Simulation summary

- trigonal TaNbMo₂Co₈ (space group P3m1), +2% uniaxial strain along [1-100]: DFT-PBEsol average volume per atom 12.0 Å3/atom
- trigonal InAlN₂ (space group P3m1): DFT-PBEsol directionally averaged hole effective mass (harmonic mean) 0.401 m0
- monoclinic NiTlOF₃ (space group P2₁): PBE+U unit-cell parameter a 5.649 angstrom, length of lattice vector b 5.017 angstrom, c-axis lattice parameter 5.943 angstrom, conventional-cell β 104.0 degrees
- orthorhombic Li₃SbTe₄ (space group Pmm2): PET-OMat-S (machine-learned potential) average volume per atom 33.0 Å3/atom